amorphous In-Ga-Zn oxide (In:Ga:Zn = 2:2:1), O atom (bonded to 2 In and 1 Ga at 1.82 to 2.11 Å), defect-free, quenched sample 4 by r2SCAN meta-GGA (remark: such values missed their lab check; a learned potential made the glass) => ¹⁷O QCC (C_Q) 4.45 MHz, η (EFG) 0.50
amorphous oxide of In and Zn in the atomic ratio 1:3, O atom (bonded to 3 In; to 4 In without the defect; 2.74 Å from the defect) at an O vacancy holding two H (charge 0; as two H on metals; the missing O was bonded to 2 In and 2 Zn; nearest metals Zn at 1.9 Å, Zn at 2.3 Å, In at 2.4 Å, In at 2.6 Å and Zn at 2.7 Å) by r2SCAN meta-GGA (remark: such values missed their lab check; a learned potential made the glass; includes a lasting rearrangement of the glass) => ¹⁷O QCC (C_Q) -4.23 MHz, η (EFG) 0.69
amorphous In-Ga-Zn oxide (In:Ga:Zn = 2:1:2), O atom (bonded to 2 In and 2 Zn; 2.83 Å from the defect) at an O vacancy holding two H (charge 0; as two H on metals; the missing O was bonded to 1 In, 1 Ga and 2 Zn; nearest metals Zn at 2.0 Å, Zn at 2.0 Å, Ga at 2.5 Å, In at 2.8 Å and Zn at 3.1 Å) by LAK on r2SCAN geometries (remark: such values missed their lab check; a learned potential made the glass; includes a lasting rearrangement of the glass) => ¹⁷O QCC (C_Q) -2.42 MHz
amorphous InGaZnO4, O atom (bonded to 3 In and 1 Zn; to 2 In and 2 Zn without the defect; 2.27 Å from the defect) at an O vacancy (charge 0; the missing O was bonded to 2 In and 2 Zn; nearest metals In at 1.4 Å, Zn at 1.8 Å, In at 2.4 Å, Zn at 2.8 Å and In at 3.8 Å) by HSE06 on r2SCAN geometries (remark: such values missed their lab check; a learned potential made the glass) => ¹⁷O QCC (C_Q) -3.86 MHz